| formula | symmetry | case | functional | remark | result |
|---|---|---|---|---|---|
| (11-20)-oriented BiPbAg$_2$Li$_4$ surface | No. 160 | 7.1 Å thin film | PBEsol | - | mean nearest-neighbour distance 2.726 Å; film thickness measured between the outermost atomic centers 5.160 Å; shortest nearest-neighbor distance 2.616 Å |
| Al$_2$InP$_3$ | No. 156 | - | r2SCAN | - | lattice constant a 3.967 Å; lattice parameter c 9.741 Å; theoretical density 3.273 g/cc; mean nearest-neighbour distance 2.391 Å; shortest nearest-neighbor distance 2.351 Å |
| In2GaAlAs4 | No. 8 | (010) face, 4.2 Å thick film | r2SCAN | - | EA 3.57 eV |
| (110)-oriented B2 ruthenium monosilicide surface | - | 12.4 Å thin film | PBEsol | - | density of states N(E) averaged over approximately E$_F$ ± 0.2 eV 0.313 states/eV per atom |
| SnGe$_3$Si$_2$N$_8$ | No. 160 | Sb replacing Si (Sb$_{Si}$) (6-fold site), 1-in-4 replacement | PBE | - | theoretical widest DOS gap near the Fermi level E$_F$ 2.027 eV; theoretical energy separation between the highest filled and lowest empty states 0.000 eV |
| CdZnO2 | R3m | (11-20) surface, 3.4 Å film | MACE-MPA-0 (machine-learned potential) | - | γ$_{surf}$ 0.55 J m-2 |
| A-type lanthanum(III) oxide | - | neutral vacancy on the La sublattice (V$_{La}$), biaxially strained by +1% in the (0001) plane, cell of 30 atoms | PBE | - | average nearest-neighbor outward relaxation at the defect site 0.366 Å; largest host-atom relaxation distance 0.958 Å |
| hexagonal Ge2Bi2Te5 | P-3m1 | neutral Ge interstitial, 36-atom cell, from the pure elements | LDA | doubtful: it includes the strain energy of another functional's geometry | formation enthalpy 1.22 eV |
| (010)-oriented NiCoB$_2$ surface | No. 38 | 5.7 Å thin film | SevenNet-l3i5 (machine-learned potential) | - | γ$_{surf}$ 2.39 J m-2 |
| (010)-oriented NiCoGeSi surface | No. 26 | 17.5 Å thin film | r2SCAN | - | γ$_{surf}$ 2.16 J m-2 |
| cubic perovskite cesium cadmium fluoride | No. 221 | neutral vacancy on the Cs sublattice (V$_{Cs}$), 40-atom cell, chemical potentials of the pure elements | PBE | - | formation enthalpy 5.74 eV |
| hcp cobalt | No. 194 | substitutional Fe atom (Fe$_{Co}$), 1-in-36 replacement | PBEsol | - | energy of substitution 0.17 eV |